Calculated properties

rhombohedral NiRu in R-3m, (0001) biaxial strain, ε = +1.2% by GGA-PBE => cell volume per atom 12.8 A^3/atom
Pb5Se3Te2 in C2/m, -1.6% biaxial strain in the (0001) plane by PET-OMat-S (machine-learned potential) => cell volume per atom 31.7 A^3/atom